Computed values

Compound; Space group; Method; Result
Rb2BaPa2O7; I4/mmm, No. 139; r2SCAN shifted to the HSE06 gap+SOC; "refractive index at long wavelengths 1.86; electronic permittivity 3.44; refractive index at 589 nm 1.89; birefringence at long wavelengths 0.046; birefringence at 589 nm 0.046; Abbe number 40"
ZnCr2(SeO3)4; Pc, No. 7; r2SCAN+U; "electron density of states mass 0.88 m_e; effective density of conduction states at 300 K 2.1e+19 per cm³; distance to the next conduction band of its spin 0.11 eV; distance to the conduction bottom of the other spin 0.79 eV; hole mass 7.1 m_e; hole density of states mass 4.8 m_e"